La2Zr2O5Te2 in I4/mmm, 12 GPa by PBEsol → volume 18.0 A^3/atom
Mg4Zn2S3Se3 in P3m1, at the lattice parameters of Cd4Zn2S3Se3 by r2SCAN (remark: without LO-TO splitting) → maximum zone-center phonon frequency (no LO-TO splitting) 358 cm⁻¹
Be5MgS4Te2 in P3m1 by MACE-MPA-0 (machine-learned potential) → C44 28.19 GPa, Voigt-Reuss-Hill Poisson ratio ν_VRH 0.287, polycrystalline longitudinal sound velocity 5.800 km s⁻¹, speed of sound (shear waves, polycrystal) 3.170 km s⁻¹, θD^el 395.7 K
BaGeF4 in P4/mmm by PBEsol (remark: doubtful: the cell is unstable against strain in DFT) → C11 109.3 GPa, C12 57.57 GPa, C13 54.40 GPa, C33 135.2 GPa, C44 -10.91 GPa, GH 16.00 GPa
tungsten trioxide in Im-3 by PBEsol (remark: without LO-TO splitting) → maximum zone-center phonon frequency (no LO-TO splitting) 1021 cm⁻¹
ordered Cd0.5Hg0.5S in C2, +2.4% (010) biaxial strain by HSE06 → theoretical band-gap energy 1.61 eV
Y2AuO2 in I4/mmm by r2SCAN+D3(BJ) → formation energy per atom -2.88 eV atom⁻¹
Cu2CdSnSTe3 in Cm by r2SCAN → lowest zone-center optical phonon frequency (negative if imaginary) 47.55 cm⁻¹
wurtzite beryllium telluride by PET-OMAD-S (machine-learned potential) → bulk elastic modulus 59 GPa; vs experimental value: BeTe (F-43m): bulk modulus = 66.8 GPa
ordered Ba2SeBr0.5Cl1.5 in Cm by evGW0@r2SCAN → theoretical direct gap Eg,dir 5.172 eV
LaPtCu4 in P-6m2 by TM → volume 15.8 A^3/atom
Sc2InAlC in P4/mmm by PET-OMAD-S (machine-learned potential) → lowest zone-center optical phonon frequency (negative if imaginary) 105.5 cm⁻¹
ordered MgZnSn0.5Si0.5O4 in C2/m by rigid-ion Morse (force field) → lowest zone-center optical phonon frequency (negative if imaginary) 53.79 cm⁻¹
ordered K0.5Na0.5AlSi in P4mm by HSE06 (remark: doubtful: it includes the strain energy of another functional's geometry) → formation energy per atom -0.10 eV atom⁻¹
SrCu2SiS4 in I-42m by r2SCAN+D3(BJ)-ATM → directionally averaged hole effective mass (harmonic mean) 0.692 m₀
MgTiNi4 in F-43m by HSE06 → DOS near EF (about ±0.2 eV) 0.494 states/eV per atom